First-principles data

monoclinic HfO2, Si(Hf)–F(O) pair, global-minimum configuration found for each charge state by HSE06 (remark: not checked against measurements) -> ε(1+/0) − E_v 4.73 eV, pressure coefficient of ε(+1/0) − E_V 27 meV/GPa, pressure derivative of the (+1/0) level depth below the conduction-band minimum -27 meV/GPa
4H-SiC, Ta(i), global-minimum configuration found for each charge state by HSE06 (remark: not checked against measurements) -> ε(3+/2+) − E_v 1.08 eV, pressure coefficient of ε(+3/+2) − E_V -1 meV/GPa, pressure derivative of the (+3/+2) level depth below the conduction-band minimum 3 meV/GPa